DFT results

Calculations on a Fe(111) slab [Fm-3m] (t_film = 7.9 Å) with PBE yield a net moment of 0.39 μB/atom.
With LDA, we obtain for AgGaOSe [R3m] a density of states within about 0.4 eV of the Fermi level of 0.265 states/eV per atom.